[LAK on r2SCAN geometries] amorphous InGaZnO4 (cooled at 3 K/ps), Zn atom (bonded to 5 O; 3.35 Å from the defect) at an O vacancy holding one H (charge -1; as H on metal; the missing O was bonded to 2 In and 1 Ga; nearest metals Ga at 1.7 Å, In at 1.8 Å, In at 2.2 Å, Ga at 3.3 Å and Zn at 3.5 Å) (remark: such values missed their lab check; a learned potential made the glass; it may ionize in a larger cell; metals trap two of the electrons, and in HSE06 such forms are almost never as stable as charge +1): ⁶⁷Zn quadrupolar coupling constant C_Q = -19.1 MHz